DFT results

Bi$_4$SnTe$_7$ (10-14) surface in P-3m1 by r2SCAN+rVV10 -> surface energy 0.41 J/m2
TlY$_4$S$_3$ (10-13) surface in P6$_3$/mmc by r²SCAN -> surface energy 0.93 J/m2
CuPS3 in P42/mnm, (101) surface by r2SCAN+rVV10 -> surface energy 0.29 J/m2
NaPtPb$_2$ (041) surface in Cmcm by r²SCAN -> surface energy 0.42 J/m2
ZnRuO4 in Cmmm, (131) surface by r²SCAN -> surface energy 0.68 J/m2
Ba$_2$ZnP$_2$ (110) surface in Ibam by r2SCAN+rVV10 -> surface energy 0.64 J/m2
Y$_3$MgN (010) surface in Imma by r²SCAN -> surface energy 1.05 J/m2
HfWTc$_2$ (211) surface in Fm-3m by r²SCAN -> surface energy 3.20 J/m2
AgAlGeTe$_4$ (121) surface in I-4 by r²SCAN -> surface energy 0.39 J/m2
ZrGe2 in Cmcm, (131) surface by r²SCAN -> surface energy 1.27 J/m2
dilead trioxide (10-1) surface in P2$_1$/c by r²SCAN -> surface energy 0.54 J/m2
RbNaS (001) surface in P4/nmm by r²SCAN -> surface energy 0.20 J/m2